DFT results

Mg3GaAlN4 (#9), In-on-Al substitution (In_Al), 1 out of 4 / HSE06 / cell parameter a 10.44 Å / unit-cell edge length b 7.078 Å / cell parameter along the c axis 5.605 Å / mean dopant–neighbour distance over the 4 closest atoms 2.137 Å / ΔV/V (per-atom volumes) 4.276 %